| formula | case | theory | remark | result |
|---|---|---|---|---|
| bare GaN(10-10) surface | C atom (bonded to H, 2 C and Ru; C-C 1.42 to 1.52 Å, C-Ru 2.23 Å; one of 2 alike) of intact adsorbed RuCp2, 1.01 nm⁻² coverage | r2SCAN ΔSCF on r2SCAN+rVV10 geometries | not checked against measurements; partly dissociated, with a bond stretched by over 18% | core-level C 1s binding-energy shift (relative to C bonded to H, 2 C and Ru in gaseous RuCp2) -1.25 eV; initial-state part of the C 1s shift (relative to C bonded to H, 2 C and Ru in gaseous RuCp2) 0.41 eV; final-state (screening) part of the C 1s shift (relative to C bonded to H, 2 C and Ru in gaseous RuCp2) -1.66 eV |
| α-cristobalite SiO2(101) surface with 4.9 single silanol groups per nm² | band of the Si-O stretch of O bonded to Hf and Si (mixed with the Hf-O stretch of O bonded to Hf and Si; one mode per cell) at the reacting site after the step O-HfCl3* + tBuOH → O-HfCl2(OtBu)* + HCl (earlier: HfCl4 binds at O-H and loses Cl as HCl), 1.6 nm² per periodic cell | DFT-PBEsol | the product may have lower forms | mean internuclear distance r of the bonds taking part in the stretch 1.623 Å |
| single Ta atom adsorbed on Au(111) | - | r2SCAN+rVV10 | this method missed its lab check on barriers; the adatom is metastable, as it's lower once it enters or rearranges the surface | hopping barrier along the easiest diffusion direction 0.070 eV; adatom–surface atom exchange barrier, Eex 0.109 eV |
| amorphous In-Ga-Zn oxide (In:Ga:Zn = 2:1:2) | O atom (of a hydroxyl; neighbours Zn at 2.03 Å (which has 4 O), In at 2.08 Å (5 O); H at 0.973 Å; 0.97 Å from the defect) at an O vacancy holding two H (charge +2; as one H on metal and a hydroxyl; the missing O was bonded to 2 In and 1 Zn; nearest metals In at 1.8 Å, Zn at 2.5 Å, Zn at 2.7 Å, In at 2.8 Å and Zn at 3.2 Å) | DFT-r2SCAN | such values missed their lab check; a learned potential made the glass; the structure isn't a minimum in HSE06; includes a lasting rearrangement of the glass; the sign means little, as η is near 1 | ¹⁷O QCC (C_Q) 6.44 MHz; asymmetry ηQ of the quadrupole coupling tensor 0.87 |
| Ge(100)-(2×1), with one SH and one H on each dimer, and every SH on the same side of the row | Hf atom (in Cl3Hf; bonded to 3 Cl, and to 2 S of the surface) of the adsorbed product of the step S-H* + HfCl4 → S-HfCl3* + HCl, coverage 0.78 per nm² | r2SCAN+rVV10 | the product may have lower forms | d_min(Hf–Cl) 2.30 Å; largest bond length d(Hf–Cl) 2.39 Å; minimum adsorbate–substrate bond length d(Hf–S) 2.42 Å; maximum Hf–S bond distance to the substrate 2.69 Å; vertical distance above the highest heavy atom of the adsorbate-free surface 0.7 Å |
| centrosymmetric orthorhombic Pbcn HfO2 with La on 6.25% of the cation sites, O vacancies compensating the dopants on 1.56% of the O sites and uncompensated O vacancies on 1.56% of the O sites | cell and ions relaxed to zero stress, single Hf30La2O62 SQS cell | DFT-PBEsol | not checked against measurements | minimum pseudocubic lattice parameter 4.956 Å; pseudocubic lattice parameter bpc, with apc ≤ bpc ≤ cpc 5.209 Å; longest pseudocubic lattice parameter 5.681 Å |
| substitutional Al–S vacancy complex, with Al at the Mo site, in freestanding monolayer 2H-MoS2 | - | rev-vdW-DF2 | not checked against measurements | complex binding energy (energy cost of separating the pair) for neutral pair from neutral constituents 1.41 eV |
| 12-formula-unit cell of α-PbO2-phase TiO2 containing 2 Zn and 4 Sb in place of Ti atoms | lowest in energy of the arrangements tried, cell shape and volume relaxed, space group P1 | r2SCAN+rVV10 | not checked against measurements; the α-PbO2-type cell's phonons weren't tested | mean bond distance around Sb 1.985 Å; effective co-ordination number of antimony 6; mean bond distance around Ti 1.938 Å; effective co-ordination number of titanium 5.4; mean bond distance around Zn 2.075 Å; effective co-ordination number of zinc 5.6 |
| bare AlN(10-10) surface | band of the antisymmetric Al-N stretch of N bonded to three Al and Hf (mixed with the Hf-N stretch of N bonded to three Al and Hf; the highest in wavenumber of 3 such; one mode per cell) at the reacting site after the step Hf(NMe2)4 → Hf(NMe2)3* + NMe2*, 0.9 nm² per periodic cell | r2SCAN+rVV10 | the product may have lower forms | harmonic vibrational frequency 781 cm-1; harmonic frequency with H replaced by D 779 cm-1 |
| rutile magnesium fluoride | iron at an interstitial site | DD-RSH-CAM | the guest may have taken a host atom's site | closest iron–fluorine distance, charge state +2 1.87 Å; closest iron–fluorine distance, charge state -1 2.10 Å; closest iron–fluorine distance, charge state -2 2.12 Å |
| complex of one oxygen vacancy and 2 hydrogen atoms near the a-La2O3/a-SiO2 interface | in the amorphous SiO2, 6.0 Å away from interface 1 | TASK | one site in one model; shallow levels aren't counted | equilibrium charge state over the entire bandgap of amorphous La2O3 0.00 e |
| aqueous equilibrium [Y(C3H2O4)(H2O)5]⁺ + C3H2O4²⁻ ⇌ [Y(C3H2O4)2(H2O)5]⁻ | ligand, in any protonation state: malonate | LC-ωPBE-D3(BJ)/SMD//B3LYP-D4 with no outer waters | the same calculation in ωB97M-V/SMD missed its lab check; the method's mean absolute error on like measurements is 10.4 log units | log stability constant (log₁₀ K) at 25 °C 7.5 |